DFT results

Pb$_{0.5}$Sr$_{0.5}$ZrO$_{3}$/PbSnO$_{3}$ (substrate: PbSnO$_{3}$(001))
functional: a dielectric-dependent hybrid with spin–orbit coupling
valence-band edge of Pb0.5Sr0.5ZrO3 above that of PbSnO3: 0.301 eV
theoretical E$_{g}$(Pb0.5Sr0.5ZrO3): 4.213 eV
theoretical E$_{g}$(PbSnO$_{3}$): 3.003 eV

β-Al$_{1.5}$In$_{0.25}$Ga$_{0.25}$O$_{3}$/β-Ga$_{1.5}$Al$_{0.5}$O$_{3}$ (substrate: β-Al$_{1.5}$In$_{0.25}$Ga$_{0.25}$O$_{3}$(001))
functional: a dielectric-dependent hybrid with spin–orbit coupling
remark: this method failed a lab check: barrier for holes
valence-band edge of β-Al1.5In0.25Ga0.25O3 above that of β-Ga1.5Al0.5O3: -0.269 eV

Al0.8125Ga0.1875N/Al0.5625Ga0.4375N on AlN(0001)
functional: HSE06 with spin–orbit coupling
remark: this method failed a lab check: barrier for holes
valence-band edge of Al$_{0.8125}$Ga$_{0.1875}$N above that of Al$_{0.5625}$Ga$_{0.4375}$N: -0.271 eV

BiAl0.25Sc0.75O3/NaNb0.5Sb0.5O3 on SrTiO3(001)
functional: a dielectric-dependent hybrid with spin–orbit coupling
valence-band edge of BiAl$_{0.25}$Sc$_{0.75}$O$_{3}$ above that of NaNb$_{0.5}$Sb$_{0.5}$O$_{3}$: 1.355 eV
theoretical E$_{g}$(BiAl$_{0.25}$Sc$_{0.75}$O$_{3}$): 3.411 eV
theoretical E$_{g}$(NaNb$_{0.5}$Sb$_{0.5}$O$_{3}$): 4.694 eV

PbSn$_{0.25}$Zr$_{0.75}$O$_{3}$/Bi$_{0.5}$La$_{0.5}$ScO$_{3}$ (substrate: BaSnO$_{3}$(001))
functional: a dielectric-dependent hybrid with spin–orbit coupling
valence-band edge of PbSn0.25Zr0.75O3 above that of Bi0.5La0.5ScO3: 0.014 eV
theoretical E$_{g}$(PbSn0.25Zr0.75O3): 3.494 eV
theoretical E$_{g}$(Bi0.5La0.5ScO3): 3.858 eV

In$_{0.3125}$Al$_{0.6875}$As$_{0.6875}$Sb$_{0.3125}$/MgSe$_{0.75}$S$_{0.25}$ (substrate: InP(110))
functional: HSE06 with spin–orbit coupling
valence-band edge of In0.3125Al0.6875As0.6875Sb0.3125 above that of MgSe0.75S0.25: 2.228 eV
theoretical E$_{g}$(In$_{0.3125}$Al$_{0.6875}$As$_{0.6875}$Sb$_{0.3125}$): 1.457 eV
theoretical E$_{g}$(MgSe0.75S0.25): 3.614 eV

Bi0.5La0.5LuO3/Pb0.5Sr0.5ZrO3 (substrate: Bi0.5La0.5LuO3(001))
functional: a dielectric-dependent hybrid with spin–orbit coupling
valence-band edge of Bi0.5La0.5LuO3 above that of Pb0.5Sr0.5ZrO3: -0.213 eV
theoretical E$_{g}$(Bi0.5La0.5LuO3): 3.986 eV
theoretical E$_{g}$(Pb0.5Sr0.5ZrO3): 4.438 eV

β-Ga0.5Al1.5O3/β-AlGa0.75In0.25O3 (substrate: β-AlGa0.75In0.25O3(010))
functional: a dielectric-dependent hybrid with spin–orbit coupling
remark: this method failed a lab check: barrier for holes
valence-band edge of β-Ga0.5Al1.5O3 above that of β-AlGa0.75In0.25O3: -0.065 eV

PbZrO$_{3}$/BaTi$_{0.25}$Zr$_{0.75}$O$_{3}$ (substrate: PbZrO$_{3}$(001))
functional: a dielectric-dependent hybrid with spin–orbit coupling
valence-band edge of PbZrO3 above that of BaTi0.25Zr0.75O3: 0.962 eV
theoretical E$_{g}$(PbZrO$_{3}$): 3.495 eV
theoretical E$_{g}$(BaTi0.25Zr0.75O3): 4.289 eV

Al$_{0.0625}$Ga$_{0.9375}$P$_{0.5}$Sb$_{0.5}$/Ge (substrate: GaAs(110))
functional: HSE06 with spin–orbit coupling
valence-band edge of Al$_{0.0625}$Ga$_{0.9375}$P$_{0.5}$Sb$_{0.5}$ above that of Ge: -0.242 eV
theoretical E$_{g}$(Al$_{0.0625}$Ga$_{0.9375}$P$_{0.5}$Sb$_{0.5}$): 1.064 eV
theoretical E$_{g}$(Ge): 0.711 eV

β-Ga2O3/β-Al0.75In0.25GaO3 on β-Al0.75In0.25GaO3(001)
functional: a dielectric-dependent hybrid with spin–orbit coupling
remark: this method failed a lab check: barrier for holes
valence-band edge of β-Ga$_{2}$O$_{3}$ above that of β-Al$_{0.75}$In$_{0.25}$GaO$_{3}$: 0.029 eV

In$_{0.0625}$Al$_{0.6875}$Ga$_{0.25}$Sb/MgTe$_{0.625}$Se$_{0.375}$ (substrate: GaSb(110))
functional: HSE06 with spin–orbit coupling
valence-band edge of In0.0625Al0.6875Ga0.25Sb above that of MgTe0.625Se0.375: 1.555 eV
theoretical E$_{g}$(In$_{0.0625}$Al$_{0.6875}$Ga$_{0.25}$Sb): 1.265 eV
theoretical E$_{g}$(MgTe0.625Se0.375): 2.804 eV

Si0.09375Ge0.90625/MgS0.5Se0.5 on Ge(110)
functional: HSE06 with spin–orbit coupling
valence-band edge of Si$_{0.09375}$Ge$_{0.90625}$ above that of MgS$_{0.5}$Se$_{0.5}$: 2.692 eV
theoretical E$_{g}$(Si$_{0.09375}$Ge$_{0.90625}$): 0.749 eV
theoretical E$_{g}$(MgS$_{0.5}$Se$_{0.5}$): 3.842 eV

LaScO$_{3}$/SrZrO$_{3}$ (substrate: LaScO$_{3}$(001))
functional: a dielectric-dependent hybrid with spin–orbit coupling
valence-band edge of LaScO$_{3}$ above that of SrZrO$_{3}$: 0.536 eV
theoretical E$_{g}$(LaScO$_{3}$): 6.168 eV
theoretical E$_{g}$(SrZrO$_{3}$): 5.902 eV

Pb$_{0.5}$Ca$_{0.5}$TiO$_{3}$/KNbO$_{3}$ (substrate: SrTiO$_{3}$(001))
functional: a dielectric-dependent hybrid with spin–orbit coupling
valence-band edge of Pb0.5Ca0.5TiO3 above that of KNbO3: 1.346 eV
theoretical E$_{g}$(Pb0.5Ca0.5TiO3): 2.259 eV
theoretical E$_{g}$(KNbO$_{3}$): 2.983 eV

KTa0.25Sb0.75O3/CaZrO3 on SrTiO3(001)
functional: a dielectric-dependent hybrid with spin–orbit coupling
valence-band edge of KTa$_{0.25}$Sb$_{0.75}$O$_{3}$ above that of CaZrO$_{3}$: -0.277 eV
theoretical E$_{g}$(KTa$_{0.25}$Sb$_{0.75}$O$_{3}$): 3.582 eV
theoretical E$_{g}$(CaZrO$_{3}$): 6.229 eV